Calculated properties

non-crystalline InGaZnO4 formed by cooling at 270 kelvin per picosecond, O atom (bonded to 2 In, 1 Ga and 1 Zn; 3.95 Å from the defect) at an O vacancy holding two H (charge 0; as two H on metals; the missing O was bonded to 3 Zn; nearest metals Zn at 1.6 Å, Zn at 2.1 Å, Zn at 2.3 Å, Zn at 3.1 Å and In at 3.7 Å)
functional: LAK on r²SCAN geometries
remark: such values missed their lab check; a learned potential made the glass
¹⁷O quadrupole coupling C_Q (eQV_zz/h): -2.87 MHz